Simulation summary

Q: What does r²SCAN give for KYSiS4 (P21)?
A: The formation energy is -1.65 eV per atom.

Task: estimate the r2SCAN with spin–orbit coupling result for electrons in Ag3VO4 (C2/c) (remark: The undoped crystal's own electrons and holes change the coefficient by 10 μV/K or more up to 10¹⁸ per cm³ at 900 K, and the second set's often at heavier doping and lower temperature too. Those values hang on the gap, and on giving electrons and holes the same relaxation time. r2SCAN usually makes a gap too narrow. HSE06 gives these bands a gap of 2.03 eV).
Answer: Seebeck coefficient at 300 K (doping 1e+18 per cm³) -605 μV/K, Seebeck coefficient at 300 K (doping 1e+19 per cm³) -407 μV/K, Seebeck coefficient at 300 K (doping 1e+20 per cm³) -212 μV/K and Seebeck coefficient at 300 K (doping 1e+21 per cm³) -55 μV/K

Task: estimate the r²SCAN result for calcium indium sulfide (Cccm, No. 66) (evaluated at temperature T = 300 K).
Answer: frequency below which heat is carried in 100 nm grains (50%) 57 cm-1 and frequency below which heat is carried in 100 nm grains (90%) 159 cm-1

Task: estimate the HSE result for the inner-shell 4d5/2 electrons of Lu atoms in orthorhombic lanthanum lutetium oxide.
Answer: binding energy from the valence band top 187.25 eV

Q: What does r²SCAN give for CaAs2 (P21/m) (at 300 K)?
A: The median speed (heat carriers along the best direction) is 1.8 km/s and the median lifetime (heat carriers along the best direction) is 5.3 ps.

Q: What does r²SCAN give for MoW$_{3}$ (Immm, No. 71)?
A: The electron phonon coupling lambda is 0.29, the three lowest branches share of lambda is 25 %, the superconducting temperature is 0.00 K, the superconducting temperature anisotropic is 0.00 K, the Sommerfeld coefficient with phonon enhancement is 5.0 mJ/(K² mol of formula units) and the states of both spins at Fermi level is 0.42 per eV per atom.

Task: estimate the r²SCAN result for CuAl2-type NiZr$_{2}$.
Answer: highest phonon energy 26 meV

Task: estimate the r2SCAN+rVV10 result for PdSe2O5 (C2/c) (at 600 K).
Answer: frequency below which heat is carried in 100 nm grains (50%) 48 cm-1 and frequency below which heat is carried in 100 nm grains (90%) 264 cm-1